Simulation summary

Crystal	System	Method	Shortest Mo–W interatomic distance [Å]	Smallest distance between two Mo atoms [Å]	net Bader charge of the Mo solute atom [e]	Segregation-induced normal expansion of the grain boundary, relative to the undecorated boundary [Å]
Mo-doped Σ5 (310)[001] symmetric tilt grain boundary in bcc W	on W sites, solute coverage 6.3 atoms/nm²	r2SCAN	2.55	3.17	0.12	-0.03